First-principles data

intermetallic FeIrPt₆ in I4/mmm, No. 139, ε_biax = +2% in the (001) plane | r²SCAN | magnetic moment per atom: 0.62 μ_B/atom
VSn2PtSe8 in P3m1 | MS-PBEl | magnetic moment per atom: 0.11 μ_B/atom
Hf3VCo4 in P4/mmm | r2SCAN-L | magnetic moment per atom: 0.62 μ_B/atom
tetragonal MnAg<sub>3</sub>Se<sub>4</sub> in I-42m, in the ferromagnetic phase | EV93 | magnetic moment per atom: 0.25 μ_B/atom
trigonal NiCo<sub>2</sub>Pd in P3m1 | HSE | magnetic moment per atom: 1.20 μ_B/atom
trigonal Co<sub>7</sub>Au<sub>2</sub> in P-31m | HSE | magnetic moment per atom: 1.55 μ_B/atom
cubic LaMn<sub>2</sub> in Fd-3m | GGA-PBEsol (remark: not the ground state) | magnetic moment per atom: 1.32 μ_B/atom
orthorhombic AgFe<sub>2</sub>SbTe<sub>4</sub> in Ama2 | HSE (remark: not the ground state) | magnetic moment per atom: 1.00 μ_B/atom
orthorhombic Nb<sub>2</sub>MnIr<sub>3</sub> in Cmmm, parallel magnetic moments | r²SCAN | magnetic moment per atom: 0.32 μ_B/atom
triclinic C<sub>36</sub>H<sub>22</sub>Br<sub>3</sub>N<sub>10</sub> in P-1, at 0.5 gigapascals | HSE06+D3(BJ) (remark: doubtful: the run may have ended in a false, metastable or unconverged electronic or spin state) | magnetic moment per atom: 0.00 μ_B/atom
Fe2CoNi5 in Pmmm | GGA-PBEsol | magnetic moment per atom: 1.27 μ_B/atom
rhombohedral ordered CuCo<sub>2</sub>Sn<sub>0.75</sub>Si<sub>0.25</sub> in R-3m, at 4 gigapascals | GGA-PBEsol | magnetic moment per atom: 0.02 μ_B/atom
cubic FeNbF<sub>6</sub> in Fm-3m | GGA-PBEsol | magnetic moment per atom: 0.38 μ_B/atom
LiMnAsO in Pmma | HSE | magnetic moment per atom: 0.00 μ_B/atom
Ru₂NdAsP in I4mm | WC | magnetic moment per atom: 0.68 μ_B/atom
monoclinic VMo<sub>2</sub>S<sub>4</sub> in C2/m, [001] axis strained uniaxially by -1.2% | GGA-PBEsol | magnetic moment per atom: 0.23 μ_B/atom